First-principles data

Formula	System	Theory	Remark	Segregation energy relative to a substitutional site in bulk Ru (negative = favorable segregation) [eV]
S at the (10-11)[1-210] symmetric tilt grain boundary in hcp Ru	substituting for Ru 1.9 Å from the boundary plane, one solute atom per 0.66 nm²	r2SCAN meta-GGA	this method missed its lab check	-0.66